DFT-HSE06 gives orthorhombic Ta2Mn2Ir3Rh (#69) a D(E) averaged from about 0.2 eV below to about 0.2 eV above E_F of 0.289 states/eV per atom, a spin polarisation in the vicinity of the Fermi level of -69.50 % and a maximum spin magnetic moment on a single atom of 4.127 Bohr magnetons.
rMGGAC gives cubic SrCu4Ag (#216) a D(E) averaged from about 0.2 eV below to about 0.2 eV above E_F of 0.587 states/eV per atom.